DFT results

Compound; Symmetry; Theory; Result
Cs2RbTaPo4; I-42m; r2SCAN+rVV10; conduction-band effective mass 0.91 m_0
Y3Ni4In4; Immm; r²SCAN; average volume per atom 19.6 Å³/atom
Dy6FeSb2; P-62m; r2SCAN+rVV10; "worst-axis resistivity scaling figure of merit ρ0 × λ 35.7 ×10⁻¹⁶ Ω m²; spin polarization of the current -9 %"
Ni8Pt2Si; C2/m; r²SCAN; "normalized volume derivative of the magnetic moment, (V/M)(dM/dV) 1.62; bulk modulus −V(∂P/∂V) 228 GPa"
Hf2TiPtN; P4/mmm; r²SCAN; "C_abs/V of a small sphere in water (400–700 nm) 15 μm²/μm³; C_abs/V of a small sphere in water (700–1350 nm) 5.0 μm²/μm³"
Y3Co4Ga2; C2/m; r²SCAN; "Y-4d N(EF) per eV per Y atom 0.61; Co-3d N(EF) per eV per Co atom 0.51; Ga-4s N(EF) per eV per Ga atom 0.021; Ga-4p N(EF) per eV per Ga atom 0.27"
C5H5Cl2CuNO; P21/c; r2SCAN+rVV10; magnetic moment per atom 0.00 μB/atom
Sr2Pt4Ge3Sb; P-4m2; r²SCAN; "Sb 5s electron count per atom (filled states) 1.6; centroid of the occupied Sb 5s PDOS (EF = 0) -10.10 eV; Sb 5p electron count per atom (filled states) 3.5; centroid of the occupied Sb 5p PDOS (EF = 0) -4.03 eV"
CdCN3H6I3; Cc; r2SCAN+rVV10; energy separation ΔE to the next valence band 0.06 eV
C4H9N9O5; P-1; r2SCAN+SOC; "magnitude of the valence-band spin splitting 0.00 meV; valence-band spin-splitting coefficient α 0.00 eV Å; conduction band spin-splitting energy 0.00 meV; conduction-band spin-splitting coefficient α 0.00 eV Å"
AuTeBr8; P-1; r2SCAN+rVV10; "C45 1.5 GPa; C46 -0.1 GPa; C56 1.1 GPa"
La3Ag4Au2; C2/m; r²SCAN; "rigidity modulus 15.9 GPa; Young's modulus 44.1 GPa; Poisson's ratio 0.39; theoretical density 9.36 g/cm³; bulk modulus −V(∂P/∂V) 57.6 GPa; A^U 0.89"